Computed values

(101) surface of α-cristobalite SiO₂ with 4.9 Q³ silanols/nm², band of the antisymmetric C-H stretch of CH3 bonded to C (4 modes per cell) at the reacting site after the step O-HfCl3* + iPrOH → O-HfCl2(OiPr)* + HCl (earlier: HfCl4 binds at O-H and loses Cl as HCl), computational cell 1.6 nm² in area
functional: r2SCAN+rVV10
remark: not checked against measurements; the product may have lower forms
infrared intensity per cell for polarization perpendicular to the surface: 27 km/mol

clean Si(111)-2×2 with adatoms, band of the antisymmetric deformation of SnH3 bonded to Si (2 modes per cell) at the reacting site after the step SnH4(g) → SnH3* + H* (at an adatom and the nearest rest atom (bare Si and bare Si)), 1.5 nm² cell
functional: rev-vdW-DF2
remark: not checked against measurements; the product may have lower forms
infrared intensity per cell for polarization perpendicular to the surface: 0.0 km/mol

β-Si3N4(0001) with 6.0 NH2 and 6.0 NH per nm², band of the scissor of NH2 bonded to Si (mixed with the scissor of NH2 bonded to Hf; scissor of NH2 bonded to Hf and Si; 4 modes per cell) at the reacting site after the step N-HfCl(NH2)2* + NH3 → N-Hf(NH2)3* + HCl (earlier: HfCl4 binds at N-H and loses Cl as HCl, then NH3 replaces the grafted group's Cl with NH2, releasing HCl (twice)), 1.5 nm² cell
functional: r2SCAN+rVV10
remark: not checked against measurements; the product may have lower forms
infrared intensity per cell for polarization perpendicular to the surface: 100 km/mol

amorphous InGaZnO₄ surface model (OH coverage = 6.9 nm⁻²), band of the bend of OH bonded to two Zn (one mode per cell) at the reacting site after the step O-H* + O-MoO2Cl* → (O)2MoO2* + HCl (earlier: MoO2Cl2 binds at O-H and loses Cl as HCl), computational cell 1.2 nm² in area
functional: rev-vdW-DF2
remark: not checked against measurements; one small patch, and a learned potential made the glass; the product may have lower forms
infrared intensity per cell for polarization perpendicular to the surface: 4.3 km/mol

pristine Mo(110), band of the rock of CH3 bonded to N (the 3rd highest in wavenumber of 4 such; one mode per cell) at the reacting site before the step NMe2* → NMe* + CH3* (earlier: NMe2 is adsorbed alone), computational cell 1.1 nm² in area
functional: rev-vdW-DF2
remark: not checked against measurements
infrared intensity per cell for polarization perpendicular to the surface: 0.0 km/mol